Simulation summary

[DFT-PBEsol] Ca2Rh2Sb (C2/c): bulk modulus B = 80 GPa